DFT results

gaseous MoCl2Br3, name: tribromodichloromolybdenum by ωB97M-V//ωB97X-D3(BJ) → anion energy change on optimisation from the neutral molecule's geometry -0.67 eV
a-In₂O₃, In atom (bonded to 4 O; 3.71 Å from the defect) at interstitial H (charge -1; as H on metal; nearest metals In at 1.8 Å, In at 2.0 Å, In at 3.1 Å, In at 3.4 Å and In at 3.4 Å) by HSE06 on r2SCAN geometries (remark: such values missed their lab check, which had only other elements; a learned potential made the glass; usually not the lowest form at this charge; includes a lasting rearrangement of the glass) → nuclear quadrupole interaction constant C_Q(¹¹⁵In) 132 MHz
a-InGaZnO (In:Ga:Zn = 1:1:4), O atom (bonded to 4 Zn; to 1 In and 3 Zn without the defect; 3.54 Å from the defect) at an O vacancy (charge 0; the missing O was bonded to 4 Zn; nearest metals Zn at 1.5 Å, Zn at 1.8 Å, Zn at 1.9 Å, Zn at 3.2 Å and Zn at 3.3 Å) by LAK on r2SCAN geometries (remark: such values missed their lab check; a learned potential made the glass) → oxygen-17 quadrupolar coupling C_Q -1.54 MHz
SiHOCH₃* → SiOCH₃* + H* on the Si-terminated NbSi₂(10-12) surface by r2SCAN+rVV10//rev-vdW-DF2 (remark: not checked against measurements; the surface itself rearranges) → reaction energy for separately adsorbed reactants and products -0.43 eV
monoclinic HfO₂, missing hafnium atom, N↑ − N↓ equivalent to 0 μB at q = -2 and 1 μB at q = -3, higher-lying local minimum at q = -2 by HISS (remark: one charge is never the lowest (negative U); a lower electronic state was found; such values missed their lab check) → structural relaxation energy of the q = -2 state from the atomic positions of the q = -3 state 3.03 eV, structural relaxation energy of the q = -3 state from the atomic positions of the q = -2 state 5.03 eV
gas-phase dissociation Mg(NEtMe)(OH)⁺ → Mg(NEtMe) + OH⁺ by ωB97M-V//ωB97X-D3(BJ) (remark: not checked against measurements) → D(0 K) 10.51 eV
gas-phase reaction Ta(iPr)Cl4 → TaHCl4 + propene by ωB97M-V//PBE0-D3(BJ) (remark: not checked against measurements) → reaction enthalpy ΔHr at T = 298 K 107.3 kJ mol⁻¹, reaction Gibbs free energy at 298 K and 1 bar 58 kJ mol⁻¹, reaction Gibbs free energy at 500 K and 1 bar 23 kJ mol⁻¹, reaction Gibbs free energy at 700 K and 1 bar -12 kJ mol⁻¹
CaCuIn₂ in No. 63, after r2SCAN structural relaxation, unit cell with a < c < b by DFT-PBEsol → ballistic conductance per unit area across the (001) plane 0.378 ×10¹⁵ S/m², ballistic conductance per unit area across the (100) plane 0.423 ×10¹⁵ S/m², ballistic conductance per unit area across the (010) plane 0.338 ×10¹⁵ S/m², ballistic conductance per unit area across the (110) plane 0.422 ×10¹⁵ S/m², ballistic conductance per unit area across the (101) plane 0.424 ×10¹⁵ S/m², ballistic conductance per unit area across the (011) plane 0.388 ×10¹⁵ S/m²
amorphous InGaZnO4 of low density (5.24 g/cm³), H atom (neighbours In at 1.73 Å (which has 4 O); nearest O at 2.83 and 2.94 Å) at interstitial H (charge -1; as H on metal; nearest metals In at 1.7 Å, Ga at 3.1 Å, Ga at 3.5 Å, Zn at 3.7 Å and Ga at 3.7 Å) by DFT-r2SCAN (remark: such values missed their lab check, which had only other elements; a learned potential made the glass; usually not the lowest form at this charge) → ²H quadrupolar coupling constant (C_Q) 0.058 MHz, EFG asymmetry parameter η 0.07
formation of MoOBr₂ and CO₂ from MoO₂Br₂ and CO by gas-phase O-atom transfer by transition-state theory with Eckart tunneling on CCSD(T)//ωB97X-D3(BJ) (remark: the same calculation in ωB97M-V missed its lab check on rates; needs a change of spin, so may be far slower; its basis overbinds saddles with such heavy atoms, so the barrier is probably too low) → log10 of the singlet-channel high-pressure limiting rate coefficient in cm³ molecule⁻¹ s⁻¹ at 100 °C -33.0, log10 of the singlet-channel high-pressure limiting rate coefficient in cm³ molecule⁻¹ s⁻¹ at 200 °C -28.9, log10 of the singlet-channel high-pressure limiting rate coefficient in cm³ molecule⁻¹ s⁻¹ at 300 °C -26.2, log10 of the singlet-channel high-pressure limiting rate coefficient in cm³ molecule⁻¹ s⁻¹ at 400 °C -24.3
gaseous SeMe(iPr), name: isopropyl(methyl)selenium by ωB97M-V//ωB97X-D3(BJ) → Se 4p character of the vertically ionized orbital 92 %, H 1s character of the vertically ionized orbital 6 %, root-mean-square (RMS) radius of the orbital from which the electron is removed in vertical ionization 1.6 angstrom
tetragonal GeO₂, magnesium interstitial migration, path: the lowest for long-range travel along one line, charge +2 by DFT-PBEsol (remark: not checked against measurements) → diffusion energy barrier 0.37 eV, volume of migration, defined as +∂Em/∂p 1.4 Å3, strain derivative of the migration barrier for biaxial strain in the (001) plane (tensile positive) -43 meV/%, slope of the hopping barrier versus tensile strain for uniaxial loading along [100] -11 meV/%
missing O atom near the interface of an Al₂O₃ film on Al₀.₂₅Ga₀.₇₅N(0001), 0.8 Å into the amorphous Al2O3 from interface 1, the Ga face, (0001), of Al0.25Ga0.75N against Al2O3, total charge 0, reaction: the O vacancy + H2 → 2 H on its cations by r2SCAN+rVV10 (remark: one path at one site in one model; an end point may not be fully relaxed; more than one step, with one saddle converged; not checked against measurements) → forward activation energy 0.60 eV
the aqueous cleavage of the Si-Ge bond of SiH(GeH3)2-GeH3 (a cluster model of SiGe) by OH⁻, 3 further explicit waters, etchant at 1 mol/L, associative path by r2SCAN-D4/SMD//B3LYP-D4 (remark: this method missed its lab check; the change with temperature is unreliable; ωB97M-V's barriers for Ge and SiGe are far above those from measured etch rates) → common logarithm of the transition-state theory (TST) rate per bond per second in 1 molar etchant at 80 °C 3.1
beta-Ga₂O₃ in No. 12, pair made of magnesium incorporated on the gallium sublattice and a gallium interstitial, charge +2, on the Ga site with 4 O at 1.84 to 1.87 Å and the Ga site with 6 O at 1.94 to 2.07 Å, atom: Ga with 4 O at 1.76 to 1.89 Å and 1 Mg at 2.55 Å, part of the defect by DFT-r2SCAN → ground-state q_Bader(Ga) 1.83 e
[Cu(C₃H₄N₂)(OH)(H₂O)₃]⁺(aq), square pyramidal, doublet, ligand bound by 1 ring N, protonated at ring N; ligand, in any protonation state: pyrazole by B3LYP-D4/C-PCM with no outer waters → highest normal-mode frequency (harmonic) 3838 cm⁻¹